DFT results

| Compound | Symmetry | System | Functional | Remark | ΔEf [eV] |
|---|---|---|---|---|---|
| HgCr2O4 (mercury chromite) | I41/amd, tetragonal | neutral interstitial hydrogen, vs. pure elements, 28 atoms/cell | DFT (LDA) | doubtful: it includes the strain energy of another functional's geometry | 0.59 |
| Mo2Ru3Co3 | Amm2, orthorhombic | neutral vacant molybdenum site (site 1 of 2), vs. pure elements, 32 atoms/cell | BEEF-vdW | doubtful: it includes the strain energy of another functional's geometry | 3.06 |
| Mo2CrPtN | P4/mmm, tetragonal | neutral vacant nitrogen site, vs. pure elements, 30 atoms/cell | PET-OMat-S (machine-learned potential) | - | 1.22 |
| CdGa2O4 | P-42m | neutral H interstitial, 28-atom cell, from the pure elements | DFT-r2SCAN | doubtful | 0.33 |
| Ga2TeS | - | neutral vacant gallium site (next to 1 Ga and 3 S) in a sheet, vs. pure elements, 48 atoms/cell | r2SCAN+SOC | doubtful: it includes the strain energy of another functional's geometry | 2.75 |
| Zr3AlC | Cmcm, orthorhombic | neutral vacant carbon site, vs. pure elements, 30 atoms/cell | r2SCAN+SOC | doubtful: it includes the strain energy of another functional's geometry | 2.83 |
| TiGeO4 | I41md, tetragonal | neutral vacant titanium site, vs. pure elements, 48 atoms/cell | r2SCAN-L | doubtful: it includes the strain energy of another functional's geometry | 15.27 |
| Ti2V2CrC5 | R3m | neutral V-on-Cr antisite, 40-atom cell, from the pure elements | MACE-MPA-0 (machine-learned potential) | - | -0.74 |
| MgLaPt | P31m | neutral Mg vacancy, 27-atom cell, from the pure elements | DFT-HSE06 | doubtful: it includes the strain energy of another functional's geometry | 1.34 |
| MgCd2Zn4Te7 | R3m | neutral O interstitial, 42-atom cell, from the pure elements | optB88-vdW | doubtful: it includes the strain energy of another functional's geometry | -0.72 |
| AgIn | P6/mmm, hexagonal | neutral silver on the indium site (site 1 of 2), supercell size: 36 atoms, chemical potential limit: In-rich | DFT-HSE06 | doubtful: it includes the strain energy of another functional's geometry | 0.39 |
| Mg2Rh2Si | P4/mbm | neutral Rh vacancy, 40-atom cell, from the pure elements | MS2 | doubtful: it includes the strain energy of another functional's geometry | 2.03 |
| Ca6Pt5Au | Immm, orthorhombic | neutral interstitial oxygen, vs. pure elements, 24 atoms/cell | BEEF-vdW | doubtful: it includes the strain energy of another functional's geometry | -2.49 |
| RuCuZn2 | C2/m, monoclinic | neutral vacant ruthenium site, vs. pure elements, 36 atoms/cell | BEEF-vdW | doubtful: it includes the strain energy of another functional's geometry | 0.79 |
| Ge6STe5 | Pm | neutral Ge vacancy (site 3 of 6), 24-atom cell, from the pure elements | MACE-MPA-0 (machine-learned potential) | - | 0.52 |
| LaZr2Ga2 | I4/mmm, tetragonal | neutral lanthanum self-interstitial, vs. pure elements, 25 atoms/cell | r2SCAN+SOC | doubtful: it includes the strain energy of another functional's geometry | 2.87 |
| LaRh6Ge4 | P-6m2, hexagonal | neutral vacant germanium site (9-fold site), vs. pure elements, 33 atoms/cell | rev-vdW-DF2 | doubtful: it includes the strain energy of another functional's geometry | 3.34 |
| Mo2S3Se | Pmc21 | neutral S vacancy (site 2 of 3), 24-atom cell, from the pure elements | rVV10 | - | 3.12 |
| Cd5ZnS2Se4 | P31m, trigonal | neutral sulfur on the cadmium site (next to 1 S and 3 Se), vs. pure elements, 36 atoms/cell | DFT-HSE06 | doubtful: it includes the strain energy of another functional's geometry | 4.02 |
| Pb3Zr2TiO9 | P3m1, trigonal | neutral interstitial lithium, vs. pure elements, 30 atoms/cell | SevenNet-0 (machine-learned potential) | - | -0.59 |
| NbPd5Al | P4/mmm | neutral Pd-on-Al antisite, 28-atom cell, from the pure elements | DFT-r2SCAN | - | 2.34 |
| Hf3Rh2In3 | P31m, trigonal | neutral hafnium on the rhodium site, vs. pure elements, 48 atoms/cell | rev-vdW-DF2 | doubtful: it includes the strain energy of another functional's geometry | 3.54 |
| HfTi4Se8Te2 | P-3m1, trigonal | neutral tellurium self-interstitial, vs. pure elements, 45 atoms/cell | r2SCAN+D3(BJ) | - | 2.34 |
| Pb2CdS3 | Immm | neutral S vacancy (site 2 of 2), 30-atom cell, from the pure elements | DFT-HSE06 | doubtful: it includes the strain energy of another functional's geometry | 2.34 |